Simulation summary

With B2GP-PLYP-D3(BJ)//ωB97X-D3(BJ), we obtain for the gas-phase dissociative ionization e⁻ + AsOBr2 → AsBr2⁺ + O + 2 e⁻ (remark: not checked against measurements) a thermochemical threshold Eth(0 K) of 11.57 eV.
Calculations on the gas-phase ion-pair formation e⁻ + HfH2F2 → HfHF2⁺ + H⁻ + e⁻ with r2SCAN-D4//ωB97X-D3(BJ) (remark: not checked against measurements) yield a thermochemical threshold Eth(0 K) of 10.36 eV.
With ωB97M-V//ωB97X-D3(BJ), we obtain for the Rh⁺ + O + 2e⁻ channel of gas-phase RhO electron ionization (remark: not checked against measurements; unsure, as CCSD(T) disagrees; an atom's spin-orbit lowering may be too small) a thermochemical threshold Eth(0 K) of 11.16 eV.
Calculations on the reaction MoCl4(NH2)(g) + e⁻ → MoCl4(g) + NH2⁻(g) with ωB97M-V//ωB97X-D3(BJ) (remark: not checked against measurements) yield a thermochemical threshold Eth(0 K) of 1.37 eV.
Calculations on the gas-phase dissociative electron attachment e⁻ + MoCp2Cl2 → MoCp2Cl⁻ + Cl with r2SCAN-D4//ωB97X-D3(BJ) (remark: not checked against measurements) yield a thermochemical threshold Eth(0 K) of 1.91 eV.
Calculations on the gas-phase dissociative electron attachment e⁻ + CF3Br → CF3 + Br⁻ with PBE0-D3(BJ)//ωB97X-D3(BJ) (remark: not checked against measurements) yield a thermochemical threshold Eth(0 K) of -0.35 eV.
Calculations on the gas-phase dissociative electron attachment e⁻ + InH2(NEtMe) → InH2 + NEtMe⁻ with ωB97M-V//ωB97X-D3(BJ) (remark: not checked against measurements) yield a thermochemical threshold Eth(0 K) of 2.10 eV.
Calculations on dissociative ionization of gaseous AlH2(CF3) to AlH2⁺ + CF3 + 2e⁻ by electron impact with r2SCAN-D4//ωB97X-D3(BJ) (remark: not checked against measurements) yield a thermochemical threshold Eth(0 K) of 10.37 eV.
With ωB97M-V//ωB97X-D3(BJ), we obtain for the gas-phase DEA channel Mo(CO)3 + e⁻ → Mo(CO)2⁻ + CO (remark: not checked against measurements) a thermochemical threshold Eth(0 K) of 1.28 eV.
Calculations on the SnF2 + Br⁻ channel of DEA to gaseous SnF2Br with ωB97M-V//ωB97X-D3(BJ) (remark: not checked against measurements) yield a thermochemical threshold Eth(0 K) of -2.23 eV.
Calculations on dissociative ionization of gaseous GeH(NH2)3 to GeH(NH2)2⁺ + NH2 + 2e⁻ by electron impact with PBE0-D3(BJ)//ωB97X-D3(BJ) (remark: not checked against measurements) yield a thermochemical threshold Eth(0 K) of 9.87 eV.
With PBE0-D3(BJ)//ωB97X-D3(BJ), we obtain for the gas-phase dissociative ionization e⁻ + Ru(allyl)(CO)3 → Ru(CO)3 + allyl⁺ + 2 e⁻ (remark: not checked against measurements) a thermochemical threshold Eth(0 K) of 10.76 eV.